Simulation summary

Task: estimate the LAK with a full core hole on r2SCAN geometries result for an O atom (neighbours Zn at 1.97 Å (which has 4 O), Ga at 1.99 Å (5 O), In at 2.13 Å (5 O), Zn at 2.16 Å (5 O)) in a-InGaZnO4 (pristine structure from quench run 2, 1 eV line broadening, absolute energy scale set by the measured peak of ZnO) (remark: not checked against measurements; a learned potential made the glass).
Answer: peak cross-section of the O K-edge absorption (1st of 4 peaks) 0.77 Mb, peak cross-section of the O K-edge absorption (2nd of 4 peaks) 1.20 Mb, peak cross-section of the O K-edge absorption (3rd of 4 peaks) 0.70 Mb and peak cross-section of the O K-edge absorption (4th of 4 peaks) 0.64 Mb